When gaseous Ir(SiH3)⁺ (doublet, rearranged, cation of: (silyl)iridium) is calculated with ωB97X-D3(BJ), the Ir-Si distance is 2.161 Å. We ran ωB97X-D3(BJ) on the gas-phase silylation reaction IrH(CO)4 + SiH4 → Ir(SiH3)(CO)4 + H2 and found that its Ir-Si distance (new bond in the first product) is 2.44 Å, its Ir-Si Mayer bond order (new bond in the first product) is 0.76, its Hirshfeld charge on the Ir in the first product is -0.03 e, its H-H distance (new bond in the second product) is 0.76 Å and its H-H Mayer bond order (new bond in the second product) is 1.00.